First-principles data

crystal; system; functional; remark; energy of the highest occupied electronic state in the slab's upper half, with the vacuum level at zero [eV]; LUMO energy of the top half of the slab with respect to the vacuum level [eV]
initially bare anatase TiO2(001), after adsorbing 1.6 HF per nm²; 1.28 nm² cell; HSE06//r2SCAN+rVV10; "a rebuilt layer, which a real surface needn't reach; the starting surface has a lower form"; -8.61; -4.91
initially bare In0.5Ga0.5As(110), after adsorbing 11.0 Cl per nm²; 1.46 nm² cell; r2SCAN+rVV10; "a rebuilt layer, which a real surface needn't reach; the alloy is an ordered stand-in; this method missed its lab check on level shifts"; -7.19; -5.85
β-Si₃N₄(10-10) (4.5 NH₂/nm², 4.5 NH/nm²) after Cl substitution of 0.8 NH₂/nm²; 1.32 nm² cell; r2SCAN+rVV10; -; -5.07; -0.81
initially bare Si(111), with adatoms and rest atoms (2×2), after adsorbing 2.0 HCl per nm²; 1.53 nm² cell; HSE06//r2SCAN+rVV10; "a rebuilt layer, which a real surface needn't reach; r2SCAN+rVV10 missed its lab check on level shifts"; -5.66; -4.04